DFT results

Fe$_2$Pt$_2$PdMn$_2$Ni in C2/m, #12
functional: PET-OMat-S (machine-learned potential)
mean atomic volume: 13.7 Å³/atom

VPt6Pd in P4/mmm, neutral Pd vacancy, 32-atom cell
functional: PBEsol
average outward displacement of the defect's nearest neighbors: -0.042 Å
largest host-atom relaxation distance: 0.053 Å

Ca$_2$Ag$_5$Zn$_2$ in P4/mmm, #123, $\mathrm{Ga_{Zn}}$, 1 in 8
functional: WC
electronic DOS in a window of about ±0.4 eV centered on the Fermi energy: 0.383 states/eV per atom

YRu$_6$P$_4$ in P-6m2, #187, $\mathrm{Vac_{P}}^{0}$ (6-fold site), 33-atom cell
functional: r²SCAN
remark: doubtful: the average over energy may be far from the value at the Fermi level itself, and can even change the other way
electronic DOS in a window of about ±0.4 eV centered on the Fermi energy: 0.546 states/eV per atom